Computed values

| Compound | Symmetry | Functional | Real part of the relative permittivity at 633 nm | Im(ε) at 633 nm |
|---|---|---|---|---|
| Zr₂Pd₉Au | P4/mmm, tetragonal | r2SCAN | 18 | 39 |
| FeNi₆Pd | P-6m2, hexagonal | r2SCAN | -12 | 28 |
| Hf4SnC2Bi | P-6m2 | r2SCAN | -1.3 | 14 |
| ErCoSi₂ | Cmcm, orthorhombic | r2SCAN | 0.99 | 11 |
| Ba2Au6AlGe | Immm | r2SCAN | -4.6 | 11 |
| Y₈BTe₄Se₃ | R-3m, rhombohedral | r2SCAN+rVV10 | 0.31 | 6.9 |
| Sr2Au4Zn2Ga | I4/mmm | r2SCAN | -8.4 | 9.0 |
| Sr₂Ni₃Ge₂ | Pmma, orthorhombic | r2SCAN | -2.4 | 13 |
| YScCTe | P-3m1, trigonal | r2SCAN | 10 | 11 |
| Ni3S4 | Fd-3m | r2SCAN | -5.4 | 18 |
| Ra₂PtScO₆ | Fm-3m, cubic | r2SCAN | 3.9 | 0.60 |
| BaGa₂Sn₂ | I4/mmm, tetragonal | r2SCAN | 7.8 | 21 |
| YSc₂Mg₅ | I4/mmm, tetragonal | r2SCAN | -3.0 | 18 |
| Ca₂YHfBi₄ | P2/m, monoclinic | r2SCAN+rVV10 | 1.4 | 10 |
| Ca₅Zn₄Ge | P4/mmm, tetragonal | r2SCAN | -5.5 | 9.7 |
| Sr₂NiRhZn₆ | Fm-3m, cubic | r2SCAN | 3.5 | 10 |
| MnIr₂Zn | Fm-3m, cubic | r2SCAN | 3.0 | 28 |
| TiTa2Al2 | P4/mbm | r2SCAN | 4.9 | 16 |
| MgPdAl | Pbcm, orthorhombic | r2SCAN | -10 | 16 |
| Nb₅Mn₃ | P4/mmm, tetragonal | r2SCAN | 2.9 | 43 |
| Sr₂CaPt₂ | P4/mbm, tetragonal | r2SCAN | 0.89 | 13 |
| Y3Rh8Pt | R-3m | r2SCAN | -12 | 26 |
| Hf₂S₃ | R-3, rhombohedral | r2SCAN | -2.3 | 6.5 |
| BaCu8As4 | I4/m | r2SCAN | 7.2 | 14 |
| CoPdAs | P4/nmm, tetragonal | r2SCAN | 3.0 | 18 |
| Ba₃AuN | P2₁/m, monoclinic | r2SCAN+rVV10 | 1.8 | 7.1 |
| Pt₅GeSi | P4/mmm, tetragonal | r2SCAN | 3.8 | 46 |
| BaIr₂As₂ | C2/c, monoclinic | r2SCAN | 2.9 | 14 |
| Cu₄Si | I4/m, tetragonal | r2SCAN | -8.4 | 6.7 |
| La₂Rh₄Ge₃As | P-4m2, tetragonal | r2SCAN | 0.41 | 12 |
| Y₂PtGe | P2₁/m, monoclinic | r2SCAN | 1.8 | 19 |
| Cu4Au | C2/m | r2SCAN | -10 | 8.9 |